Computed values

## monoclinic BiAuO2 (space group C2/c)
derived from perturbation theory for the dielectric response (r2SCAN) results
difference between the in-plane principal refractive indices: 0.546

## monoclinic diphosphorus trisulfide (space group C2)
derived from perturbation theory for the dielectric response (r2SCAN) results
difference between the in-plane principal refractive indices: 0.266

## triclinic LiI3·2H2O (space group P1)
derived from perturbation theory for the dielectric response (r2SCAN) results
difference between the in-plane principal refractive indices: 0.404

## triclinic Sb3AsO6 (space group P1)
derived from perturbation theory for the dielectric response (r2SCAN) results
difference between the in-plane principal refractive indices: 0.185

## triclinic CuC4N3 (space group P1)
derived from perturbation theory for the dielectric response (r2SCAN) results
difference between the in-plane principal refractive indices: 0.767

## NiGe2Se4 (space group P2/m)
derived from perturbation theory for the dielectric response (r2SCAN) results
difference between the in-plane principal refractive indices: 0.251

## KAs4O6Br (space group P6/mmm)
derived from perturbation theory for the dielectric response (r2SCAN) results
difference between the in-plane principal refractive indices: 0.000

## monoclinic hafnium nitride iodide (space group P2_1/m)
derived from perturbation theory for the dielectric response (r2SCAN) results
difference between the in-plane principal refractive indices: 0.293

## orthorhombic LiAu2PS4 (space group I222)
derived from perturbation theory for the dielectric response (r2SCAN) results
difference between the in-plane principal refractive indices: 0.074

## monoclinic calcium chlorite (space group C2/m)
derived from perturbation theory for the dielectric response (r2SCAN) results
difference between the in-plane principal refractive indices: 0.222

## monoclinic ordered Hf0.5Zr0.5Se1.5S1.5 (space group Pm)
derived from perturbation theory for the dielectric response (r2SCAN) results
difference between the in-plane principal refractive indices: 0.377

## GaTeF (space group Pnnm)
derived from perturbation theory for the dielectric response (r2SCAN) results
difference between the in-plane principal refractive indices: 0.382

## Pb2OS (space group P21/m)
derived from perturbation theory for the dielectric response (r2SCAN) results
difference between the in-plane principal refractive indices: 0.206

## orthorhombic BiBr2F (space group Immm)
derived from perturbation theory for the dielectric response (r2SCAN) results
difference between the in-plane principal refractive indices: 0.644

## LiBr3·H2O (space group Cm)
derived from perturbation theory for the dielectric response (r2SCAN) results
difference between the in-plane principal refractive indices: 0.513

## PdSeO3 (space group P21/m)
derived from perturbation theory for the dielectric response (r2SCAN) results
difference between the in-plane principal refractive indices: 0.144

## PdBrF (space group P2/c)
derived from perturbation theory for the dielectric response (r2SCAN) results
difference between the in-plane principal refractive indices: 0.652

## orthorhombic AuPO3 (space group C222_1)
derived from perturbation theory for the dielectric response (r2SCAN) results
difference between the in-plane principal refractive indices: 0.022

## monoclinic RhPS4 (space group C2/m)
derived from perturbation theory for the dielectric response (r2SCAN) results
difference between the in-plane principal refractive indices: 0.025

## orthorhombic aluminum oxyiodide (space group Pmmn)
derived from perturbation theory for the dielectric response (r2SCAN) results
difference between the in-plane principal refractive indices: 0.299

## monoclinic BiOBr2 (space group C2/m)
derived from perturbation theory for the dielectric response (r2SCAN) results
difference between the in-plane principal refractive indices: 0.060

## orthorhombic LuSI (space group Pmmn)
derived from perturbation theory for the dielectric response (r2SCAN) results
difference between the in-plane principal refractive indices: 0.097